Computed values

Task: estimate the CHGNet 0.3.0 (machine-learned potential) result for AuAgCl6 (R-3) (-1% biaxial strain in the (0001) plane) (remark: without LO-TO splitting).
Answer: highest phonon wavenumber at q = 0 (without LO–TO splitting) 201 1/cm

Q: What does PET-OMAD-S (machine-learned potential) give for Ba3MoSe6 (C2/m) (remark: without LO-TO splitting)?
A: The highest phonon wavenumber at q = 0 (without LO–TO splitting) is 226 1/cm.